Computed values

Q: What does r²SCAN + SOC give for CrICl<sub>2</sub> (space group C2/m)?
A: The orbital moments (spins along [304], Cr) is 0.011 μB, the orbital moments (spins along [304], I) is 0.024 μB and the orbital moments (spins along b, I) is 0.020 μB.

Task: estimate the r²SCAN + SOC result for Tl<sub>2</sub>MnGeTe<sub>4</sub> (space group I-42m).
Answer: orbital moments (spins along a, Mn) 0.030 μB and orbital moments (spins along [0 1 0.07], Mn) 0.030 μB

Task: estimate the r²SCAN + SOC result for NiRhAu<sub>2</sub> (space group P4mm).
Answer: orbital moments (spins along c, Rh) 0.069 μB and orbital moments (spins along a, Rh) 0.063 μB

Task: estimate the r²SCAN + SOC result for BaFeZnGa2 (space group P4/mmm, #123).
Answer: orbital moments (spins along c, Fe) 0.046 μB and orbital moments (spins along a, Fe) 0.047 μB

Task: estimate the r²SCAN + SOC result for Hf2Fe2Si2C (space group C2/m).
Answer: orbital moments (spins along [3 0 −2], Hf) -0.005 μB, orbital moments (spins along [3 0 −2], Fe) 0.036 μB, orbital moments (spins along b, Hf) -0.004 μB and orbital moments (spins along b, Fe) 0.036 μB

Task: estimate the r²SCAN + SOC result for CrAu<sub>4</sub>Zn<sub>3</sub> (space group R-3m).
Answer: orbital moments (spins along [0.50 1 −0.09], Cr) -0.038 μB and orbital moments (spins along [0.50 1 0.33], Cr) -0.037 μB

Q: What does r²SCAN + SOC give for Ti4MnIn3 (space group P4/mmm)?
A: The orbital moments (spins along a, Mn) is 0.009 μB.

Task: estimate the r²SCAN + SOC result for NiPd2Pt5 (space group I4/mmm).
Answer: orbital moments (spins along [0 1 −0.34], Ni) 0.013 μB, orbital moments (spins along [0 1 −0.34], Pd) 0.004 μB, orbital moments (spins along [0 1 0.18], Ni) 0.013 μB and orbital moments (spins along [0 1 0.18], Pd) 0.001 μB

Q: What does r²SCAN + SOC give for Fe<sub>6</sub>Zn<sub>2</sub>Al (space group C2/m)?
A: The orbital moments (spins along b, Al) is -0.003 μB and the orbital moments (spins along [1 0 0.45], Al) is -0.001 μB.

Q: What does r²SCAN + SOC give for Ti2CrPd (space group P4/mmm)?
A: The orbital moments (spins along a, Cr) is -0.003 μB.

Task: estimate the r²SCAN + SOC result for FrMnAlF<sub>6</sub> (space group Imma).
Answer: orbital moments (spins along a, Mn) 0.002 μB and orbital moments (spins along c, Mn) 0.002 μB

Task: estimate the r²SCAN + SOC result for YCo<sub>2</sub>In (space group Pmma).
Answer: orbital moments (spins along a, Y) -0.012 μB, orbital moments (spins along a, In) -0.002 μB, orbital moments (spins along b, Y) -0.018 μB and orbital moments (spins along b, In) 0.000 μB

Q: What does r²SCAN + SOC give for BaCrC (space group P4/nmm)?
A: The orbital moments (spins along c, Cr) is 0.001 μB.

Q: What does r²SCAN + SOC give for Nb<sub>2</sub>Mn<sub>3</sub>Si (space group P6<sub>3</sub>/mmc)?
A: The orbital moments (spins along c, Mn) is 0.009 μB and the orbital moments (spins along a, Mn) is 0.008 μB.

Task: estimate the r²SCAN + SOC result for Cr2AlB2 (space group P4/mbm).
Answer: orbital moments (spins along c, Cr) 0.008 μB

Task: estimate the r²SCAN + SOC result for CaCu5-type YNi<sub>5</sub>.
Answer: orbital moments (spins along a, Y) -0.004 μB

Task: estimate the r²SCAN + SOC result for CoNi<sub>2</sub>Rh (space group Pmm2).
Answer: orbital moments (spins along c, Rh) 0.057 μB and orbital moments (spins along b, Rh) 0.055 μB

Task: estimate the r²SCAN + SOC result for Zr<sub>2</sub>CrNi<sub>9</sub> (space group P4/mmm).
Answer: orbital moments (spins along c, Cr) 0.005 μB and orbital moments (spins along a, Cr) 0.011 μB

Task: estimate the r²SCAN + SOC result for MnPdCu<sub>2</sub> (space group Pmmn).
Answer: orbital moments (spins along b, Mn) 0.013 μB, orbital moments (spins along b, Pd) 0.014 μB, orbital moments (spins along a, Mn) 0.011 μB and orbital moments (spins along a, Pd) 0.014 μB

Task: estimate the r²SCAN + SOC result for TiVMn (space group Imma).
Answer: orbital moments (spins along a, Mn) 0.004 μB, orbital moments (spins along b, Ti) -0.008 μB and orbital moments (spins along b, Mn) 0.007 μB

Task: estimate the r²SCAN + SOC result for Sc<sub>2</sub>Co<sub>17</sub> (space group R-3m).
Answer: orbital moments (spins along c, Sc) -0.026 μB and orbital moments (spins along a, Sc) -0.025 μB

Q: What does r²SCAN + SOC give for MgMnRh4Ga2 (space group P4/mmm)?
A: The orbital moments (spins along b, Mn) is 0.024 μB and the orbital moments (spins along c, Mn) is 0.023 μB.

Task: estimate the r²SCAN + SOC result for BaNiRuP2 (space group I-4m2).
Answer: orbital moments (spins along c, Ni) 0.008 μB and orbital moments (spins along c, Ru) -0.018 μB

Q: What does r²SCAN + SOC give for ScHfFe<sub>2</sub> (space group P4/mmm)?
A: The orbital moments (spins along b, Fe) is 0.059 μB.

Task: estimate the r²SCAN + SOC result for Cs<sub>3</sub>HgMn<sub>2</sub>Cl<sub>9</sub> (space group R-3m).
Answer: orbital moments (spins along c, Mn) 0.005 μB and orbital moments (spins along a, Mn) 0.004 μB

Q: What does r²SCAN + SOC give for Sr<sub>2</sub>YRuO<sub>6</sub> (space group Fm-3m)?
A: The orbital moments (spins along c, Ru) is -0.016 μB and the orbital moments (spins along a, Ru) is -0.015 μB.

Q: What does r²SCAN + SOC give for Y<sub>2</sub>Fe<sub>2</sub>Al (space group Immm)?
A: The orbital moments (spins along c, Y) is -0.006 μB, the orbital moments (spins along c, Fe) is 0.051 μB, the orbital moments (spins along c, Al) is -0.004 μB, the orbital moments (spins along a, Fe) is 0.050 μB and the orbital moments (spins along a, Al) is -0.002 μB.

Q: What does r²SCAN + SOC give for MnIn<sub>2</sub>Cl<sub>2</sub>F<sub>2</sub> (space group C2/m)?
A: The orbital moments (spins along [1 −0.06 0.31], Mn) is 0.005 μB and the orbital moments (spins along [0.08 0.03 1], Mn) is 0.003 μB.

Q: What does r²SCAN + SOC give for NaTlMnBr6 (space group P312)?
A: The orbital moments (spins along [203], Mn) is 0.014 μB and the orbital moments (spins along [120], Mn) is 0.015 μB.

Task: estimate the r²SCAN + SOC result for Ti<sub>3</sub>CrRu<sub>4</sub> (space group P4/mmm).
Answer: orbital moments (spins along c, Cr) -0.013 μB and orbital moments (spins along b, Cr) -0.007 μB

Q: What does r²SCAN + SOC give for MnFePtGa (space group Imm2)?
A: The orbital moments (spins along a, Mn) is 0.021 μB, the orbital moments (spins along a, Fe) is 0.057 μB, the orbital moments (spins along a, Ga) is 0.003 μB, the orbital moments (spins along b, Mn) is 0.023 μB and the orbital moments (spins along b, Fe) is 0.063 μB.

Q: What does r²SCAN + SOC give for Pt2FeAl (space group I4/mmm)?
A: The orbital moments (spins along c, Pt) is 0.037 μB, the orbital moments (spins along c, Fe) is 0.052 μB, the orbital moments (spins along c, Al) is -0.001 μB, the orbital moments (spins along a, Fe) is 0.032 μB and the orbital moments (spins along a, Al) is -0.002 μB.